DFT results

Within r2SCAN, Ca2Au5Ga3 (space group Cmc21, No. 36) is found to have a resistivity times mean free path along worst axis of 39.5 ×10⁻¹⁶ Ω m².
Within r2SCAN, Sr2Zn2Ga3 (space group C2/m, No. 12) is found to have a resistivity times mean free path along worst axis of 41.9 ×10⁻¹⁶ Ω m².
Within r2SCAN, Sc3TaAl8 (space group R3m) is found to have a resistivity times mean free path along worst axis of 41.7 ×10⁻¹⁶ Ω m².
ScRu2Si2 (space group I4/mmm) was studied in r2SCAN, where its resistivity times mean free path along worst axis equals 15.0 ×10⁻¹⁶ Ω m².
SrZn2Ge2 (space group I4/mmm, No. 139) was studied in r2SCAN, where its resistivity times mean free path along worst axis equals 23.0 ×10⁻¹⁶ Ω m².
Ca2AgSn3 (space group Cm, No. 8) was studied in r2SCAN, where its resistivity times mean free path along worst axis equals 43.2 ×10⁻¹⁶ Ω m².
Mo2Ga2Al7 (space group C2/m, No. 12) was studied in r2SCAN, where its resistivity times mean free path along worst axis equals 55.8 ×10⁻¹⁶ Ω m².
Within r2SCAN, Mg8Au2Sn (space group Cm) is found to have a resistivity times mean free path along worst axis of 20.4 ×10⁻¹⁶ Ω m².